We ran PBEsol on r2SCAN+rVV10 geometries on (001)-oriented polar orthorhombic Hf0.5Zr0.5O2 (space group Pca2_1) between short-circuited oxygen-terminated RuO2(100) electrodes (8 cation planes thick, ordered alloy, rutile RuO2 strained to fit the film, abrupt single-domain model, polarization counted from cubic fluorite, with 1/2 O removed for each outermost cation at its top interface, polarized away from the top interface) (remark: not checked against measurements; an energy is sensitive to spin; the reference film became distorted at an interface; includes any change in the interface's reconstruction) and found that its relative formation energy ΔE_f (stoichiometric interface as zero, O2 reservoir at 0 K, uncorrected) is 2.30 eV per O removed.